SrAuP (I41md), (100) surface, 4.3 Å film by r2SCAN meta-GGA -> mean nearest-neighbour distance 2.591 Å, geometric slab thickness excluding atomic radii 3.608 Å, shortest nearest-neighbor distance 2.387 Å
BaAu2GaGe(100) surface (P4/nmm), 4.6 Å thin film by r2SCAN meta-GGA -> mean nearest-neighbour distance 2.651 Å, geometric slab thickness excluding atomic radii 3.093 Å, shortest nearest-neighbor distance 2.457 Å